| crystal | system | functional | lowest Wiberg bond order from Cr to the ligand's O on N | highest Wiberg bond order from Cr to the ligand's O on N | smallest WBI between Cr and a coordinated water molecule | maximum Cr–OH₂ Wiberg bond index |
|---|---|---|---|---|---|---|
| aqueous [Cr(NH2OH)2(H2O)4]³⁺ | octahedral, quartet, ligand bound by 2 O on N, protonated at amine N ×2; ligand, in any protonation state: hydroxylamine | ωB97M-V/SMD//B3LYP-D4 with no outer waters | 0.51 | 0.55 | 0.29 | 0.33 |